Within r2SCAN, C$_{Si}$-Vac$_{O}$ in α-quartz O$_2$Si [P3$_2$21] (in the q = +2 charge state) is found to have a net atomic charge from Bader analysis for one O atom 2.3 Å from the center of the defect of -1.60 e, a net atomic charge from Bader analysis for one Si atom 2.4 Å from the center of the defect of 3.21 e, an O Bader charge (mean of 2 atoms, 2.5 Å from defect centre) of -1.60 e, a net atomic charge from Bader analysis for one O atom 2.8 Å from the center of the defect of -1.33 e, a net atomic charge from Bader analysis for one O atom 3.0 Å from the center of the defect of -1.37 e and a net atomic charge from Bader analysis for one O atom 3.4 Å from the center of the defect of -1.36 e.